| Compound | Space group | System | Method | Remark | Result | observed |
|---|---|---|---|---|---|---|
| Pt7Al | Fm-3m, #225 | pressurized to 4 GPa | MS0 | doubtful | D(E) averaged from about 0.2 eV below to about 0.2 eV above EF 0.973 states/eV per atom | - |
| Rh7Sn3 | C2/m, #12 | - | optB86b-vdW | - | D(E) averaged from about 0.2 eV below to about 0.2 eV above EF 0.666 states/eV per atom | - |
| NbW2AgAl5 | C2, #5 | (100)-plane biaxial strain: -0.5% | r²SCAN | - | largest Ag–ligand distance in the first coordination shell 3.006 Å; strain perpendicular to the (100) plane 0.578 % | - |
| Hg3Zn3Se5Te | P3m1 | - | HSE06 | - | computed Eg (direct) 0.560 eV | - |
| cubic double perovskite Sr2CrNbO6 | - | ↑↓↑↓ spin stacking of (111) planes | r²SCAN | - | average volume per atom 12.3 Å3/atom | - |
| ZrNi2In5 | I4/mmm, #139 | - | PBEsol | - | formation energy per atom -0.23 eV per atom | - |
| ZrC12 | Fm-3m, #225 | fixed ZrB12 cell | HISS | - | D(E) averaged from about 0.4 eV below to about 0.4 eV above EF 0.327 states/eV per atom | - |
| Ti2Cu3 | Cmcm | - | MACE-MPA-0 (machine-learned potential) | - | bulk elastic modulus 123 GPa | - |
| Mn3Al3SiGe2 | Amm2, #38 | - | r²SCAN | doubtful | hole effective mass (harmonic mean over directions) 1.037 m_e | - |
| chalcopyrite MgSiP2 | - | - | PBEsol | - | computed Eg (direct) 1.146 eV | band gap = 2.03 eV (chalcopyrite) |
| MgCdCl2 | R-3m, #166 | - | vdW-DF-C09 | - | average volume per atom 25.0 Å3/atom | - |
| Ta7Fe | I4/mmm, #139 | - | HSE06 | doubtful: it includes the strain energy of another functional's geometry | formation energy per atom 0.15 eV per atom | - |